Computed values

formula & symmetry & system & theory & remark & result \\
\hline
tetragonal Hg$_{2}$SeTe & I$\bar{4}$2d & - & DFT (r2SCAN) & - & density 7.784 g/cm³; lattice constant a 6.377 Å; mean distance from the Hg site to its 4 nearest neighbours 2.763 Å \\
LiBSnO4 & I-4 & - & optPBE-vdW & - & volume 11.5 Å³ per atom \\
rhombohedral Ca$_{2}$Rh$_{3}$In & R$\bar{3}$m & - & PBEsol+DMFT & - & largest lasting moment of a d shell in the paramagnet 0.085 μB; largest instantaneous moment of a d shell 1.120 μB; mass enhancement of the quasiparticles 1.174 \\
tetragonal B$_{2}$NP & I$\bar{4}$2d & uniaxial strain ε = -1% along [100] & r2SCAN-L & - & energy relative to the unstrained cell 1.297 meV/atom; uniaxial stress, positive in tension -4.513 GPa \\
monoclinic CdZn$_{3}$Se$_{3}$Te & Cm & - & PET-OMAD-S (machine-learned potential) & - & elastic Debye temperature 227.6 K \\
cubic Si$_{3}$P$_{4}$ & Fd$\bar{3}$m & - & v2-sregTM & - & calculated band gap 0.00 eV \\
rhombohedral NaCuAl$_{2}$O$_{4}$ & R$\bar{3}$m & m/n superlattice, m = 1, n = 1 & WC & - & median energy of the optical transitions 9.576 eV \\
W3Mo2C5 & P-6m2 & - & DFT (PBEsol) & - & lowest optical phonon at the zone centre (negative if imaginary) 100.8 cm⁻¹; resistivity from phonons at 300 K (in the basal plane) 8.878 μΩ cm; resistivity from phonons at 300 K (along c) 12.24 μΩ cm; electron-phonon coupling constant λ 0.158; electrons' mean free path at 300 K 23.92 nm \\
InAl2PAs2 & P3m1 & +1% uniaxial strain along [0001] & DD-PBE0 & - & calculated smallest direct gap 1.419 eV \\
trigonal Cd$_{5}$SnS$_{4}$Se$_{2}$ & P$\bar{3}$m1 & in the Pb$_{5}$SnS$_{4}$Se$_{2}$ lattice & DFT (PBEsol) & without LO-TO splitting & top optical phonon 178 cm⁻¹ \\
tetragonal MgSe & P4$_{2}$/mnm & (100) plane strained biaxially by +0.8% & DFT (r2SCAN) & without LO-TO splitting & top optical phonon 314 cm⁻¹ \\
Ti$_{3}$AlN$_{2}$ MAX phase & - & - & DFT (r2SCAN) & - & resistivity at 300 K 70.2 μΩ cm \\
rhombohedral Hf$_{2}$Cu$_{3}$Ga & R$\bar{3}$m & - & PBEsol+SOC & doubtful: a missing or small moment may come from starting with too little spin, or none & density of states within about 0.2 eV of the Fermi level 1.375 states/eV per atom; largest spin moment on one atom 0.001 μB \\
HfPdCuIn & F-43m & +4.5% biaxial strain in the (110) plane, other dimensions held & r2SCAN-L & - & density of states within about 0.2 eV of the Fermi level 0.440 states/eV per atom; mean Fermi velocity 5.006 10⁵ m/s; energy relative to the unstrained cell 58.65 meV/atom; mean in-plane stress, positive in tension 11.09 GPa \\
triclinic CuAgAl$_{2}$C$_{2}$O$_{2}$Cl$_{8}$ & P1 & - & optB86b-vdW & - & calculated smallest direct gap 3.594 eV \\
Cd2Zn5O7 & R3m & - & DFT (PBEsol) & - & volume 12.9 Å³ per atom \\
trigonal Hf$_{2}$CN$_{4}$ & P$\bar{3}$m1 & - & DFT (PBEsol) & - & elastic constant C13 117.2 GPa; elastic constant C33 337.9 GPa; elastic constant C44 15.64 GPa; Poisson's ratio (Hill average) 0.413; longitudinal speed of sound in a polycrystal 5.153 km/s; transverse speed of sound in a polycrystal 1.980 km/s \\
trigonal GeSi$_{10}$C & P3m1 & - & GFN1-xTB (tight binding) & without LO-TO splitting & top optical phonon 642 cm⁻¹ \\
monoclinic RhPt$_{5}$ & C2/m & under uniaxial strain of +3.6% in the [100] direction, other dimensions fixed & hybrid DFT (HSE06) & - & calculated band gap 0.00 eV \\
monoclinic Ag$_{2}$N$_{2}$C$_{2}$SO & Pm & - & rVV10 & - & bulk modulus 17 GPa \\
ScSn3C3N & Pm & - & DFT (PBEsol) & - & bulk modulus 135 GPa \\
MgCdF4 & I41md & - & r2SCAN+D4 & - & highest zone-centre vibration of the computed cell 526.1 cm⁻¹; energy of mixing from MgF2 and CdF2 in the P42/mnm structure 27.11 meV/atom \\
ZnHfS2O & Cc & - & DFT (r2SCAN) & - & mean electronic relative permittivity 7.009; long-wavelength refractive index (mean over directions) 2.647 \\
monoclinic Ba$_{2}$Sr$_{2}$AsSbBr$_{2}$ & P2/m & - & DFT (r2SCAN) & - & volume 38.5 Å³ per atom \\